LiSrInN<sub>2</sub> in P3m1, trigonal by r2SCAN meta-GGA → cell volume per atom 15 Å³/atom